Simulation summary

Crystal  Symmetry  Case  Theory  Conduction-band effective mass [m_e]
Ge3N4  I-43d  -  DFT-PBEsol  0.21
MgZnSeTe  Pmm2  +1% (001) biaxial strain  DFT-PBEsol  0.13